Mg<sub>6</sub>Ni<sub>3</sub>RhCo<sub>2</sub> [Immm, orthorhombic] by DFT-PBEsol -> volume 14 Å³ per atom
Ir<sub>4</sub>Ti<sub>3</sub>HfY<sub>2</sub> [C222, orthorhombic], +0.8% uniaxial strain along [100] by hybrid DFT (HSE06) -> volume 20 Å³ per atom
iron palladium [I4<sub>1</sub>/amd, tetragonal], +1% biaxial strain in the (001) plane by DFT-PBEsol -> volume 13 Å³ per atom
AlTlCu<sub>2</sub>S<sub>4</sub> [I-4, tetragonal] by SevenNet-l3i5 (machine-learned potential) -> volume 21 Å³ per atom
AuAgO<sub>2</sub> [Cmcm, orthorhombic] by DFT-PBEsol (remark: doubtful: it relaxed to a cell whose proportions differ from the given one's by over 8%) -> volume 15 Å³ per atom
MoZr<sub>2</sub>C<sub>2</sub>N [P-3m1, trigonal] by MS2 -> volume 12 Å³ per atom
In<sub>2</sub>Cu<sub>2</sub>Au<sub>2</sub>PtPd [C222, orthorhombic] by PET-MAD-S 1.6 (machine-learned potential) -> volume 16 Å³ per atom
Zr2MoAg [P4/mmm] by r²SCAN+SOC -> volume 19 Å³ per atom